{"compound": "rhombohedral Ba6Cu3Sn3SbTe16", "space_group": "R3c", "system": "temperature: 300", "method": "DFT-r2SCAN", "maximum directional lattice thermal conductivity at 300 K from the Boltzmann transport equation with r2SCAN [W/(m K)]": 0.49, "isotopically pure average lattice thermal conductivity at 300 K (r2SCAN, BTE) [W/(m K)]": 0.44, "τ_4ph⁻¹/τ_tot⁻¹ for heat-carrying modes (r2SCAN-BTE, T = 300 K) [%]": 8.2, "thermal-conductivity-weighted median phonon mean free path at 300 K from r2SCAN BTE calculations [nm]": 35.8, "κph,a (300 K, r2SCAN BTE) [W/(m K)]": 0.41, "κL along b at 300 K (r2SCAN, phonon BTE) [W/(m K)]": 0.41}
{"compound": "monoclinic TeSe2", "space_group": "C2", "method": "r²SCAN+rVV10", "maximum directional lattice thermal conductivity at 300 K from the Boltzmann transport equation with r2SCAN [W/(m K)]": 3.66}
{"compound": "orthorhombic Cs5SnBi2P", "space_group": "Pnma", "system": "temperature: 300", "method": "r²SCAN+rVV10", "maximum directional lattice thermal conductivity at 300 K from the Boltzmann transport equation with r2SCAN [W/(m K)]": 0.32, "isotopically pure average lattice thermal conductivity at 300 K (r2SCAN, BTE) [W/(m K)]": 0.27, "τ_4ph⁻¹/τ_tot⁻¹ for heat-carrying modes (r2SCAN-BTE, T = 300 K) [%]": 15.6, "thermal-conductivity-weighted median phonon mean free path at 300 K from r2SCAN BTE calculations [nm]": 8.2, "κph,a (300 K, r2SCAN BTE) [W/(m K)]": 0.22, "κL along b at 300 K (r2SCAN, phonon BTE) [W/(m K)]": 0.32}
{"compound": "monoclinic TlPbTa2O5F3", "space_group": "P21/c", "system": "temperature: 300", "method": "DFT-r2SCAN", "maximum directional lattice thermal conductivity at 300 K from the Boltzmann transport equation with r2SCAN [W/(m K)]": 0.82, "isotopically pure average lattice thermal conductivity at 300 K (r2SCAN, BTE) [W/(m K)]": 0.70, "τ_4ph⁻¹/τ_tot⁻¹ for heat-carrying modes (r2SCAN-BTE, T = 300 K) [%]": 20.7, "thermal-conductivity-weighted median phonon mean free path at 300 K from r2SCAN BTE calculations [nm]": 1.1, "κph,a (300 K, r2SCAN BTE) [W/(m K)]": 0.54, "κL along b at 300 K (r2SCAN, phonon BTE) [W/(m K)]": 0.75}
{"compound": "monoclinic GaPON2", "space_group": "C2/m", "system": "temperature: 300, grain: 20", "method": "DFT-r2SCAN", "maximum directional lattice thermal conductivity at 300 K from the Boltzmann transport equation with r2SCAN [W/(m K)]": 40.40, "isotopically pure average lattice thermal conductivity at 300 K (r2SCAN, BTE) [W/(m K)]": 29.91, "τ_4ph⁻¹/τ_tot⁻¹ for heat-carrying modes (r2SCAN-BTE, T = 300 K) [%]": 5.1, "thermal-conductivity-weighted median phonon mean free path at 300 K from r2SCAN BTE calculations [nm]": 143.2, "κph,a (300 K, r2SCAN BTE) [W/(m K)]": 21.78, "κL along b at 300 K (r2SCAN, phonon BTE) [W/(m K)]": 40.40}
{"compound": "HgCd3Se4", "space_group": "P-43m", "system": "temperature: 300", "method": "r²SCAN+rVV10", "maximum directional lattice thermal conductivity at 300 K from the Boltzmann transport equation with r2SCAN [W/(m K)]": 1.18, "isotopically pure average lattice thermal conductivity at 300 K (r2SCAN, BTE) [W/(m K)]": 1.19, "four-phonon contribution to the total scattering rate of heat-carrying phonons at 300 K (dispersion-corrected r2SCAN) [%]": 46, "thermal-conductivity-weighted median phonon mean free path at 300 K from r2SCAN BTE calculations [nm]": 7.8, "κph,a (300 K, r2SCAN BTE) [W/(m K)]": 1.18, "κL along b at 300 K (r2SCAN, phonon BTE) [W/(m K)]": 1.18}
{"compound": "AlSCl", "space_group": "P213", "system": "temperature: 300", "method": "DFT-r2SCAN", "maximum directional lattice thermal conductivity at 300 K from the Boltzmann transport equation with r2SCAN [W/(m K)]": 0.54, "isotopically pure average lattice thermal conductivity at 300 K (r2SCAN, BTE) [W/(m K)]": 0.54, "τ_4ph⁻¹/τ_tot⁻¹ for heat-carrying modes (r2SCAN-BTE, T = 300 K) [%]": 16.0, "thermal-conductivity-weighted median phonon mean free path at 300 K from r2SCAN BTE calculations [nm]": 14.0, "κph,a (300 K, r2SCAN BTE) [W/(m K)]": 0.54, "κL along b at 300 K (r2SCAN, phonon BTE) [W/(m K)]": 0.54}
{"compound": "orthorhombic Rb4NbInP4", "space_group": "I222", "system": "temperature: 300", "method": "DFT-r2SCAN", "maximum directional lattice thermal conductivity at 300 K from the Boltzmann transport equation with r2SCAN [W/(m K)]": 1.87, "isotopically pure average lattice thermal conductivity at 300 K (r2SCAN, BTE) [W/(m K)]": 1.04, "τ_4ph⁻¹/τ_tot⁻¹ for heat-carrying modes (r2SCAN-BTE, T = 300 K) [%]": 11.0, "thermal-conductivity-weighted median phonon mean free path at 300 K from r2SCAN BTE calculations [nm]": 15.3, "κph,a (300 K, r2SCAN BTE) [W/(m K)]": 0.76, "κL along b at 300 K (r2SCAN, phonon BTE) [W/(m K)]": 0.49}
{"compound": "Mg2HgS3", "space_group": "Fdd2", "method": "DFT-r2SCAN", "maximum directional lattice thermal conductivity at 300 K from the Boltzmann transport equation with r2SCAN [W/(m K)]": 1.73}
{"compound": "triclinic Cd8SbAsP2I4", "space_group": "P1", "system": "temperature: 300", "method": "r²SCAN+rVV10", "maximum directional lattice thermal conductivity at 300 K from the Boltzmann transport equation with r2SCAN [W/(m K)]": 0.44, "isotopically pure average lattice thermal conductivity at 300 K (r2SCAN, BTE) [W/(m K)]": 0.40, "τ_4ph⁻¹/τ_tot⁻¹ for heat-carrying modes (r2SCAN-BTE, T = 300 K) [%]": 32.0, "thermal-conductivity-weighted median phonon mean free path at 300 K from r2SCAN BTE calculations [nm]": 12.3, "κph,a (300 K, r2SCAN BTE) [W/(m K)]": 0.43, "κL along b at 300 K (r2SCAN, phonon BTE) [W/(m K)]": 0.34}
{"compound": "orthorhombic ZrSn2O6", "space_group": "Cmmm", "system": "temperature: 300", "method": "DFT-r2SCAN", "maximum directional lattice thermal conductivity at 300 K from the Boltzmann transport equation with r2SCAN [W/(m K)]": 33.38, "isotopically pure average lattice thermal conductivity at 300 K (r2SCAN, BTE) [W/(m K)]": 25.87, "τ_4ph⁻¹/τ_tot⁻¹ for heat-carrying modes (r2SCAN-BTE, T = 300 K) [%]": 4.9, "thermal-conductivity-weighted median phonon mean free path at 300 K from r2SCAN BTE calculations [nm]": 57.0, "κph,a (300 K, r2SCAN BTE) [W/(m K)]": 20.38, "κL along b at 300 K (r2SCAN, phonon BTE) [W/(m K)]": 21.56}
{"compound": "Bi2OSe2", "space_group": "P4/nmm", "system": "temperature: 300", "method": "r²SCAN+rVV10", "maximum directional lattice thermal conductivity at 300 K from the Boltzmann transport equation with r2SCAN [W/(m K)]": 2.48, "isotopically pure average lattice thermal conductivity at 300 K (r2SCAN, BTE) [W/(m K)]": 1.77, "τ_4ph⁻¹/τ_tot⁻¹ for heat-carrying modes (r2SCAN-BTE, T = 300 K) [%]": 14.5, "thermal-conductivity-weighted median phonon mean free path at 300 K from r2SCAN BTE calculations [nm]": 5.1}
{"compound": "BeSeO4", "space_group": "C2221", "method": "r²SCAN+rVV10", "maximum directional lattice thermal conductivity at 300 K from the Boltzmann transport equation with r2SCAN [W/(m K)]": 8.74}
{"compound": "YGe2Si6O", "space_group": "R-3m", "system": "temperature: 300", "method": "DFT-r2SCAN", "maximum directional lattice thermal conductivity at 300 K from the Boltzmann transport equation with r2SCAN [W/(m K)]": 31.04, "isotopically pure average lattice thermal conductivity at 300 K (r2SCAN, BTE) [W/(m K)]": 25.22, "τ_4ph⁻¹/τ_tot⁻¹ for heat-carrying modes (r2SCAN-BTE, T = 300 K) [%]": 5.9, "thermal-conductivity-weighted median phonon mean free path at 300 K from r2SCAN BTE calculations [nm]": 57.6, "κph,a (300 K, r2SCAN BTE) [W/(m K)]": 31.04, "κL along b at 300 K (r2SCAN, phonon BTE) [W/(m K)]": 31.04}
{"compound": "rhombohedral NaLaAlSbO6", "space_group": "R3", "system": "temperature: 300, grain: 20", "method": "DFT-r2SCAN", "maximum directional lattice thermal conductivity at 300 K from the Boltzmann transport equation with r2SCAN [W/(m K)]": 3.86, "isotopically pure average lattice thermal conductivity at 300 K (r2SCAN, BTE) [W/(m K)]": 3.52, "τ_4ph⁻¹/τ_tot⁻¹ for heat-carrying modes (r2SCAN-BTE, T = 300 K) [%]": 17.4, "thermal-conductivity-weighted median phonon mean free path at 300 K from r2SCAN BTE calculations [nm]": 3.1, "κph,a (300 K, r2SCAN BTE) [W/(m K)]": 3.34, "κL along b at 300 K (r2SCAN, phonon BTE) [W/(m K)]": 3.34}
{"compound": "monoclinic NbTcS4", "space_group": "Pm", "system": "temperature: 300", "method": "r²SCAN+rVV10", "maximum directional lattice thermal conductivity at 300 K from the Boltzmann transport equation with r2SCAN [W/(m K)]": 78.53, "isotopically pure average lattice thermal conductivity at 300 K (r2SCAN, BTE) [W/(m K)]": 51.92, "τ_4ph⁻¹/τ_tot⁻¹ for heat-carrying modes (r2SCAN-BTE, T = 300 K) [%]": 2.5, "thermal-conductivity-weighted median phonon mean free path at 300 K from r2SCAN BTE calculations [nm]": 135.5, "κph,a (300 K, r2SCAN BTE) [W/(m K)]": 72.00, "κL along b at 300 K (r2SCAN, phonon BTE) [W/(m K)]": 78.53}